Calculated properties

PBE0 run on antiperovskite Sr3SnO (Pm-3m) finished: calculated bandgap = 0.9 eV